Simulation summary

| compound | symmetry | system | method | result |
|---|---|---|---|---|
| fcc Ir | No. 225 | ε_biax = +3% in the (001) plane, all other strains zero | GGA-PBEsol | average nearest-neighbor distance 2.749 Å; shortest Ir–neighbor distance in the first coordination shell 2.749 Å; longest Ir–neighbour distance in the first coordination sphere 2.790 Å |
| InGaN2 | P-4m2 | +2% biaxial strain in the (110) plane, other dimensions held | GGA-PBEsol | average nearest-neighbor distance 2.043 Å; shortest Ga–neighbor distance in the first coordination shell 2.001 Å; longest Ga–neighbour distance in the first coordination sphere 2.001 Å |
| rock-salt MgSe | Fm-3m | +5.4% shear strain between [110] and [001] | GGA-PBEsol | average nearest-neighbor distance 2.725 Å; shortest Se–neighbor distance in the first coordination shell 2.725 Å; longest Se–neighbour distance in the first coordination sphere 2.726 Å |
| cubic BAs | - | ε_biax = +3% in the (001) plane, all other strains zero | GGA-PBEsol | average nearest-neighbor distance 2.109 Å; shortest As–neighbor distance in the first coordination shell 2.109 Å; longest As–neighbour distance in the first coordination sphere 2.109 Å |
| rock-salt SrTe | Fm-3m | +1.6% biaxial strain in the (001) plane, other dimensions held | GGA-PBEsol | average nearest-neighbor distance 3.307 Å; shortest Te–neighbor distance in the first coordination shell 3.307 Å; longest Te–neighbour distance in the first coordination sphere 3.360 Å |
| zinc-blende BP | - | -1.5% [110] uniaxial strain, lateral dimensions fixed | GGA-PBEsol | average nearest-neighbor distance 1.942 Å; shortest P–neighbor distance in the first coordination shell 1.942 Å; longest P–neighbour distance in the first coordination sphere 1.954 Å |
| InGaAs2 | No. 160 | lattice fixed to that of InGaP2 | GGA-PBEsol | average nearest-neighbor distance 2.408 Å; average As-site bond length (4 nearest neighbors) 2.455 Å |
| NiCuAl2 | P4/mmm | on the lattice of RuCuAl2 | GGA-PBEsol | average nearest-neighbor distance 2.556 Å; average Ni-site bond length (14 nearest neighbors) 2.723 Å |
| Li2CaPbO4 | No. 121 | lattice fixed to that of Li2CaGeO4 | GGA-PBEsol | average nearest-neighbor distance 1.946 Å; average Pb-site bond length (4 nearest neighbors) 2.047 Å |
| zinc-blende GaAs | F-43m | +1.5% shear strain between [110] and [001] | GGA-PBEsol | average nearest-neighbor distance 2.456 Å; shortest Ga–neighbor distance in the first coordination shell 2.456 Å; longest Ga–neighbour distance in the first coordination sphere 2.471 Å |
| MgAg | No. 221 | lattice fixed to that of YAg | GGA-PBEsol | average nearest-neighbor distance 3.104 Å; average Mg-site bond length (8 nearest neighbors) 3.104 Å |
| BeTaSi | No. 194 | lattice fixed to that of BeHfSi | GGA-PBEsol | average nearest-neighbor distance 2.339 Å; average Ta-site bond length (12 nearest neighbors) 2.762 Å |
| LuAuSn | No. 216 | lattice fixed to that of ScAuSn | GGA-PBEsol | average nearest-neighbor distance 2.780 Å; average Lu-site bond length (4 nearest neighbors) 2.780 Å |
| ZrS | No. 129 | applied [100]–[001] shear of +6.75% | GGA-PBEsol | average nearest-neighbor distance 2.576 Å; shortest Zr–neighbor distance in the first coordination shell 2.576 Å; longest Zr–neighbour distance in the first coordination sphere 2.775 Å |
| AgAl | P213 | on the lattice of PdAl | GGA-PBEsol | average nearest-neighbor distance 2.537 Å; average Ag-site bond length (13 nearest neighbors) 2.780 Å |
| SnS | No. 131 | lattice fixed to that of PtS | r²SCAN | average nearest-neighbor distance 2.322 Å; average Sn-site bond length (4 nearest neighbors) 2.322 Å |